Calculated properties

[DFT-r2SCAN] Ho2O3 (Ia-3), at 300 K: median free path (heat carriers) = 160 nm, median speed (heat carriers) = 2.6 km/s, median lifetime (heat carriers) = 52 ps